Computed values

Within DFT-r2SCAN, YMg2Cu2 (I4/mmm) is found to have a field gradient Vzz (Cu) of -2.55 ×10²¹ V/m², a field gradient's asymmetry (Cu) of 0.00, a quadrupole coupling size (Cu) of 13.6 MHz and a highest NQR line (Cu) of 6.79 MHz.